First-principles data

| formula | space group | method | result |
|---|---|---|---|
| lutetium tantalum chloride LuTa6Cl18 | R-3 | r2SCAN+rVV10 | abs(C_Q) for Ta 1171 MHz; highest ν_NQR(Ta) 251 MHz |
| Cu2HfS3 | C2/m | r²SCAN | ΔE_f -1.02 eV atom⁻¹ |
| KCrF4 | Cmcm | r2SCAN+U | energy above the convex hull 0.0 meV/atom; mass density 3.11 g/cm3 |
| Sc3Zn9Al2 intermetallic | Immm | r²SCAN | unscreened intraband plasma energy 4.25 eV; smallest principal Drude plasma energy ħω_p 3.81 eV; lowest plasmon frequency 13.74 eV; Q_LSP (−ε′/ε″) at 633 nm 0.16; fraction of incident sunlight absorbed by an opaque specimen 39 %; visible transmittance T_vis at a film thickness of 10 nm 24 % |
| Cs3Cr2Cl7 | I4/mmm | r2SCAN+U+rVV10 | shortest Cr–Cl bond length 2.46 Å; shortest Cs–Cl bond length 3.47 Å |
| Ba3AlP3 | Cmce | r2SCAN+rVV10 | electron band mass 0.76 m_e |
| NiAl2TeO6 | C2/c | HSE | calculated smallest direct band-gap energy E_g,dir 3.96 eV; calculated E_g (with SOC) 3.88 eV |
| C6H2Cl2INO2 | Pnma | r2SCAN+rVV10 | n(N 2p) per atom summed over filled states 1.8; occupied N 2p band center relative to the valence band maximum -8.14 eV; n(I 5p) per atom summed over filled states 4.8; occupied I 5p band center relative to the valence band maximum -1.40 eV; n(Cl 3p) per atom summed over filled states 5.0; occupied Cl 3p band center relative to the valence band maximum -3.14 eV |
| C12H38CuN16O12 | P-1 | r2SCAN+rVV10 | hole effective mass along a direction 3° from [101] 42 m_e |
| Bi3Te4O10Cl5 | C2/m | r2SCAN+rVV10 | average Bi Bader charge 2.02 e; average Te Bader charge 2.41 e; average Cl Bader charge -0.69 e; average O Bader charge -1.22 e |
| thallium molybdenum fluoride Tl3MoF7 | Cm | r2SCAN+U | density of states effective mass for electrons 0.97 m_e; effective density of states at the conduction band edge at 300 K 2.4e+19 per cm³; CB1–CB2 separation within the CBM spin channel 1.03 eV; spin splitting between the conduction band edges 0.29 eV; effective mass of holes 2.8 m_e; density of states effective mass of holes 1.9 m_e |
| protactinium pentachloride | C2/c | r2SCAN+rVV10 | conduction-band effective mass along c 11 m_e |